Computed values

crystal  case  method  remark  ΔE_co-ads of the two molecules prior to reaction (negative means binding) [eV]  net reaction energy including product desorption, relative to the separated reactants [eV]  E(adsorbed products) − E(separated reactants) [eV]  E_des of both gaseous products [eV]
α-cristobalite SiO2(101) with 2.4 OSiMe3 and 2.4 OH per nm²  etch step (*O)Si(CH3)3 + HF(g) + H2O(g) → (*O)SiF(CH3)2 + CH4(g) + H2O(g) (HF replacing CH3, with H2O as the proton's relay), 1.63 nm² cell  HSE06-D3(BJ)//r2SCAN+rVV10  not checked against measurements  -1.35  -1.82  -2.21  0.40